Simulation summary

Crystal & Symmetry & Case & Method & Result & measured \\
\hline
MgZn$_{2}$N$_{2}$ & P-3m1, trigonal & - & HSE & volume 10.9 Å³/atom & - \\
La$_{4}$GeSb & - & (001) film, ~9 Å thick, indexed on the ordered crystal's axes, outermost Sb replaced by As & HSE & density of states within about 0.2 eV of the Fermi level 1.207 states/eV per atom & - \\
Ir$_{3}$Si$_{2}$ & P-3m1, trigonal & - & GGA-PBEsol & volume 14.0 Å³/atom & - \\
Nb3Pd & Pm-3n & neutral H interstitial, 32-atom cell & mBEEF & density of states within about 0.4 eV of the Fermi level 1.030 states/eV per atom & - \\
Mo4Rh5Zn & P4/mmm & (110) surface, 5.8 Å film & HSEsol & density of states within about 0.2 eV of the Fermi level 0.721 states/eV per atom & - \\
ScTa$_{2}$Ga$_{4}$ & - & (101) film, ~13 Å thick, indexed on the ordered crystal's axes, outermost Ga replaced by Zn & GGA-PBEsol & density of states within about 0.2 eV of the Fermi level 0.823 states/eV per atom & - \\
LaYAgAl & P4mm, tetragonal & - & GGA-PBEsol & density of states within about 0.2 eV of the Fermi level 0.743 states/eV per atom; mean Fermi velocity 3.075 10⁵ m/s; shear modulus (Hill average) 26.99 GPa; Young's modulus (Hill average) 70.63 GPa; elastic constant C11 80.43 GPa; elastic constant C12 43.98 GPa & - \\
Y$_{3}$NbRu$_{4}$ & P4/mmm, tetragonal & cobalt at the ruthenium position (8-fold site), 1/16 substitution & HISS & density of states within about 0.4 eV of the Fermi level 0.294 states/eV per atom & - \\
La2Au3Ga5 & P-4m2 & - & r²SCAN & density of states within about 0.4 eV of the Fermi level 0.436 states/eV per atom & - \\
Fe$_{3}$PtNi$_{4}$ & R-3m, rhombohedral & neutral antisite iron on the platinum sublattice, calculated in a cell of 32 atoms & r²SCAN & mean outward shift of the defect site's first shell of neighbours -0.040 Å; largest shift of a host atom 0.051 Å & - \\
LiBa$_{5}$Nb$_{4}$O$_{15}$ & R-3m, rhombohedral & sulfur at the oxygen position (site 1 of 3), 1/15 substitution & r²SCAN & substitution energy 3.70 eV & - \\
TaCuZn$_{2}$ & P4/mmm, tetragonal & - & GGA-PBEsol & elastic constant C13 128.4 GPa; elastic constant C33 179.6 GPa; elastic constant C44 114.2 GPa; Poisson's ratio (Hill average) 0.307; longitudinal speed of sound in a polycrystal 4.690 km/s; transverse speed of sound in a polycrystal 2.477 km/s & - \\
YSc2N3 & P-3m1 & Hf substituting for Sc, 1 in 8 & PET-OMat-S (machine-learned potential) & substitution energy -0.65 eV & - \\
YNi$_{4}$Ga$_{2}$Al(11-20) surface & R-3m, rhombohedral & 6.0 Å thick film & GGA-PBEsol & work function 4.51 eV & - \\
La$_{2}$Pt$_{3}$SnSi$_{4}$ & C222, orthorhombic & gallium at the silicon position (site 2 of 3), 1/12 substitution & MACE-MPA-0 (machine-learned potential) & substitution energy 0.21 eV & - \\
La$_{4}$Bi$_{2}$AsN$_{2}$(010) surface & C2/m, monoclinic & 8.3 Å thick film & GGA-PBEsol & ionization energy 2.59 eV & - \\
CuSn$_{2}$ & - & (001) film, roughly 12 angstroms thick & HSE & work function 4.53 eV & - \\
Ca$_{3}$AuIn$_{3}$SiGe & P-6, hexagonal & - & r²SCAN & density of states within about 0.4 eV of the Fermi level 0.197 states/eV per atom; energy of mixing from Ca3AuIn3Ge2 and Ca3AuIn3Si2 in the P-62m structure 0.239 meV/atom & - \\
HfSnSSe$_{3}$ & - & neutral selenium monovacancy (site 2 of 3) in a sheet, supercell size: 24 atoms, reference: pure elements & PET-OMat-S+D3(BJ) (machine-learned potential) & formation energy 1.12 eV & - \\
MnGaGe & P4/nmm & - & TM & density of states within about 0.4 eV of the Fermi level 0.422 states/eV per atom; spin polarisation near the Fermi level -26.27 %; largest spin moment on one atom 1.849 μB & ordered moment 1.66 μB (Cu2Sb type, for Mn, M(I) site) \\
polonium (Po) & R-3m, rhombohedral & (0001) slab, 12.6 Å thick film & PET-MAD-S 1.6 (machine-learned potential) & surface energy 0.42 J/m2 & - \\
rock-salt GaN & Fm-3m & - & MN12-SX & computed widest gap near the Fermi level 2.121 eV; computed gap between filled and empty levels 2.121 eV & GaN (wurtzite, P63mc): band gap 3.4 eV (at Γ) \\
Nb3Mo3SnGe & R3 & neutral Ge-on-Mo antisite, 32-atom cell, from the pure elements & r²SCAN & formation energy 1.65 eV & - \\
Nb2W2S5Se3 & P1 & Br substituting for Se (site 1 of 3), 1 in 6 & HSE & density of states within about 0.4 eV of the Fermi level 0.282 states/eV per atom & - \\
HfTa$_{3}$C$_{2}$As$_{2}$(11-20) surface & P3m1, trigonal & 8.3 Å thick film & GGA-PBEsol & density of states within about 0.2 eV of the Fermi level 0.480 states/eV per atom & - \\
Sc$_{3}$Zr$_{3}$MnSb$_{2}$ & P-62m, hexagonal & - & r²SCAN & density of states within about 0.4 eV of the Fermi level 0.841 states/eV per atom; spin polarisation near the Fermi level 34.19 %; largest spin moment on one atom 2.963 μB & - \\
BeZn$_{3}$SeTe$_{3}$(010) surface & Cm, monoclinic & 6.2 Å thick film & GGA-PBEsol & ionization energy 5.51 eV & - \\
Sc$_{3}$As$_{2}$S(010) surface & Immm, orthorhombic & 5.3 Å thick film & HSE & density of states within about 0.2 eV of the Fermi level 0.292 states/eV per atom & - \\
CoRhNi4Al8 & P2/m & - & r²SCAN & formation energy -0.71 eV/atom & - \\
CuAg3Br2Cl6 & Cm & - & rev-vdW-DF2 & volume 24.3 Å³/atom & - \\
Ca$_{2}$H$_{3}$Br & P-3m1, trigonal & neutral calcium monovacancy, calculated in a cell of 54 atoms & HSE & mean outward shift of the defect site's first shell of neighbours 0.328 Å & - \\
Hf$_{2}$NiAs & P2$_{1}$/m, monoclinic & - & HSE & computed band gap 0.00 eV & - \\